Computed values

| compound | case | functional | remark | result |
|---|---|---|---|---|
| H-capped silicon (100)-(2×1) surface, one H on each atom of the dimers | reaction Si-H* + butanal → Si-(butanal·H)*, cell footprint 1.18 nm² | optB88-vdW//r²SCAN+rVV10 | r2SCAN+rVV10 missed its lab check on barriers | energy barrier with respect to the adsorbed state 1.14 eV; TS energy relative to separated reactants 0.68 eV |
| (0001)-oriented β-Si3N4 surface exposing 6.0 Si-H sites/nm² and 6.0 NH sites/nm² | reaction N-H* + SiMe3(NMe2) → N-SiMe3* + HNMe2 (SiMe3(NMe2) = (dimethylamino)trimethylsilane), cell footprint 1.50 nm² | HSE06-D3(BJ)//r²SCAN+rVV10 | r2SCAN+rVV10 missed its lab check on barriers | energy barrier with respect to the adsorbed state 2.08 eV; TS energy relative to separated reactants 1.39 eV |
| amorphous SiO2 (4.1 OH/nm²) | etch step (*O)2SiF2 + HCl(g) → (*O)SiClF2 + *OH (HCl breaking the Si-O back bond; once the site has reacted with 1 HF), four-coordinate silicon site, initial bond distances 1.57 and 1.58 Å to fluorine, 1.59 and 1.61 Å to oxygen, 1.45 nm² cell | RPBE//r²SCAN+rVV10 | r2SCAN+rVV10 missed its lab check on barriers; one patch of a glass that a learned potential made; one site of one small amorphous model; the surface is metastable, as it has a lower form | reaction barrier with respect to the adsorbed reactant 1.39 eV; TS energy relative to separated reactants 1.36 eV; Ea,rev 1.28 eV |
| clean Si(001)-2×1 | reaction PH3(g) → PH2* + H* (dissociative adsorption; PH2 goes to the Si atom and H to the Ge atom) at neighbouring atoms of two dimers in one row (bare Si and bare Ge), 2.36 nm² cell | RPBE//r²SCAN+rVV10 | r2SCAN+rVV10 missed its lab check on barriers; a state with two lone dangling bonds may have a lower, spin-polarized form | activation energy with respect to the adsorbed reactant 0.62 eV; transition state energy with respect to the isolated reactants -0.05 eV; reverse reaction barrier 0.89 eV |